* wurtzite ZnO with Hf on 2.08% of the cation sites and compensating vacancies on 2.08% of the cation sites, stress-free, one quasi-random Zn46HfO48 cell, single domain: HSE06 hybrid DFT (remark: not checked against measurements) piezoelectric stress coefficient e33 1.33 C/m², piezoelectric stress coefficient e31 -0.48 C/m², piezoelectric stress coefficient e15 -0.40 C/m², effective e31 of a clamped film -1.15 C/m²
* wurtzite-type Al₀.₇₅Sc₀.₂₅N with boron substituted on 12.5% of the cation sites, fully relaxed, single Al₃₀Sc₁₂B₆N₄₈ SQS, single domain: HSE06 hybrid DFT (remark: not checked against measurements) piezoelectric stress coefficient e33 2.80 C/m², piezoelectric stress coefficient e31 -0.64 C/m², piezoelectric stress coefficient e15 -0.21 C/m², effective e31 of a clamped film -2.21 C/m²
* wurtzite Al₀.₇₅Sc₀.₂₅N with 8.33% Zn and 8.33% Si on the cation sublattice, fully relaxed, single Al₂₈Sc₁₂Si₄Zn₄N₄₈ SQS, single domain: r2SCAN meta-GGA (remark: not checked against measurements) piezoelectric stress coefficient e33 2.05 C/m², piezoelectric stress coefficient e31 -0.65 C/m², piezoelectric stress coefficient e15 -0.28 C/m², effective e31 of a clamped film -1.64 C/m²
* wurtzite AlN with Lu on 50% of the cation sites, stress-free, one quasi-random Al24Lu24N48 cell, single domain: DFT (PBEsol) (remark: not checked against measurements) piezoelectric stress coefficient e33 2.83 C/m², piezoelectric stress coefficient e31 -0.77 C/m², piezoelectric stress coefficient e15 -0.18 C/m², effective e31 of a clamped film -3.09 C/m²
* wurtzite-type Al₀.₆₇Sc₀.₃₃N with lanthanum substituted on 4.17% of the cation sites, fully relaxed, single Al₃₀Sc₁₆La₂N₄₈ SQS, single domain: HSE06 hybrid DFT (remark: not checked against measurements) piezoelectric stress coefficient e33 2.47 C/m², piezoelectric stress coefficient e31 -0.68 C/m², piezoelectric stress coefficient e15 -0.32 C/m², effective e31 of a clamped film -2.21 C/m²
* charge-compensated La/Gd co-doped polar orthorhombic ZrO₂ (Pca2_1) with La on 3.12% and Gd on 3.12% of cation sites and vacancies on 1.56% of O sites, mechanically free, single Zr₃₀LaGdO₆₃ SQS, monodomain, long axis as 1, polarization as 3, sign of P taken from the fluorite reference: DFT-LDA (remark: not checked against measurements) piezoelectric stress coefficient e33 -1.89 C/m², piezoelectric stress coefficient e31 -1.03 C/m², piezoelectric stress coefficient e32 -1.85 C/m², piezoelectric stress coefficient e15 -0.13 C/m², piezoelectric stress coefficient e24 0.74 C/m²
* wurtzite-type GaN with lanthanum substituted on 33.3% of the cation sites, (0001) film, εxx = εyy = +3%, single SQS cell (Ga₃₂La₁₆N₄₈), single ferroelectric domain: r2SCAN meta-GGA (remark: not checked against measurements) piezoelectric stress coefficient e33 1.10 C/m², piezoelectric stress coefficient e31 -0.57 C/m², piezoelectric stress coefficient e15 -0.56 C/m², effective e31 of a clamped film -1.12 C/m²
* ZrO₂ (polar orthorhombic, No. 29) doped with Sc on 3.12% of cation sites and F on 1.56% of anion sites, mechanically free, single Zr₃₁ScO₆₃F SQS, monodomain, long axis as 1, polarization as 3, sign of P taken from the fluorite reference: r²SCAN+rVV10 (remark: not checked against measurements) piezoelectric stress coefficient e33 -1.58 C/m², piezoelectric stress coefficient e31 -1.63 C/m², piezoelectric stress coefficient e32 -1.85 C/m², piezoelectric stress coefficient e15 -0.26 C/m², piezoelectric stress coefficient e24 0.70 C/m²
* wurtzite AlN with 12.5% Be and 12.5% Zr on the cation sublattice, fully relaxed, single Al₃₆Be₆Zr₆N₄₈ SQS, single domain: HSE06 hybrid DFT (remark: not checked against measurements; linear only in small strains; functionals disagree widely) piezoelectric stress coefficient e33 1.50 C/m²
* vacancy-compensated Be-doped Pca2₁ ZrO₂, Be on 6.25% of cation sites and vacancies on 3.12% of O sites, mechanically free, single Zr₃₀Be₂O₆₂ SQS, monodomain, long axis as 1, polarization as 3, sign of P taken from the fluorite reference: r²SCAN+rVV10 (remark: not checked against measurements) piezoelectric stress coefficient e33 -0.95 C/m², piezoelectric stress coefficient e31 -1.14 C/m², piezoelectric stress coefficient e32 -1.29 C/m², piezoelectric stress coefficient e15 -0.16 C/m², piezoelectric stress coefficient e24 0.58 C/m²
* wurtzite Al₀.₆₇Sc₀.₃₃N co-doped with Ti on 4.17% of cation sites and C on 4.17% of anion sites, fully relaxed, single Al₃₀Sc₁₆Ti₂C₂N₄₆ SQS, single domain: DFT (PBEsol) (remark: not checked against measurements) piezoelectric stress coefficient e33 2.91 C/m², piezoelectric stress coefficient e31 -0.78 C/m², piezoelectric stress coefficient e15 -0.21 C/m², effective e31 of a clamped film -3.00 C/m²
* polar o-phase (Pca21) Hf₀.₂₅Zr₀.₇₅O₂ containing uncompensated O vacancies at a site concentration of 4.69%, mechanically free, single Zr₂₄Hf₈O₆₁ SQS, monodomain, long axis as 1, polarization as 3, sign of P taken from the fluorite reference: r²SCAN+rVV10 (remark: not checked against measurements) piezoelectric stress coefficient e33 -2.14 C/m², piezoelectric stress coefficient e31 -1.40 C/m², piezoelectric stress coefficient e32 -1.69 C/m², piezoelectric stress coefficient e15 -0.21 C/m², piezoelectric stress coefficient e24 0.68 C/m²
* w-AlN with 12.5% Hf and 4.17% compensating vacancies on the cation sublattice, fully relaxed, single Al₄₀Hf₆N₄₈ SQS, single domain: r2SCAN meta-GGA (remark: not checked against measurements) piezoelectric stress coefficient e33 2.30 C/m², piezoelectric stress coefficient e31 -0.56 C/m², piezoelectric stress coefficient e15 -0.23 C/m², effective e31 of a clamped film -1.54 C/m²
* polar orthorhombic (Pca21) ZrO₂ with Ga on 6.25% of the cation sites and Nb on 6.25% of the cation sites, mechanically free, single Zr₂₈Ga₂Nb₂O₆₄ SQS, monodomain, long axis as 1, polarization as 3, sign of P taken from the fluorite reference: DFT (PBEsol) (remark: not checked against measurements) piezoelectric stress coefficient e33 -1.73 C/m², piezoelectric stress coefficient e31 -2.28 C/m², piezoelectric stress coefficient e32 -2.09 C/m², piezoelectric stress coefficient e15 -0.35 C/m², piezoelectric stress coefficient e24 0.94 C/m²
* wurtzite AlN with B on 8.33% of the cation sites, with the dopants filling whole columns along c, stress-free, Al44B4N48 cell, single domain: DFT-LDA (remark: not checked against measurements) piezoelectric stress coefficient e33 1.66 C/m², piezoelectric stress coefficient e31 -0.64 C/m², piezoelectric stress coefficient e15 -0.31 C/m², effective e31 of a clamped film -1.16 C/m²
* polar orthorhombic (Pca21) ZrO₂ with Al on 3.12% of the cation sites and Ta on 3.12% of the cation sites, mechanically free, single Zr₃₀AlTaO₆₄ SQS, monodomain, long axis as 1, polarization as 3, sign of P taken from the fluorite reference: DFT-LDA (remark: not checked against measurements) piezoelectric stress coefficient e33 -1.85 C/m², piezoelectric stress coefficient e31 -1.51 C/m², piezoelectric stress coefficient e32 -1.83 C/m², piezoelectric stress coefficient e15 -0.23 C/m², piezoelectric stress coefficient e24 0.83 C/m²